Computed values

At the r2SCAN+rVV10 with HSE06 band edges level, a film of Rh(100) on perovskite CaSnO<sub>3</sub>(100) (remark: this method failed a lab check: a barrier's change between two metals on one substrate) shows an electron barrier of 0.919 eV and a hole barrier of 3.29 eV.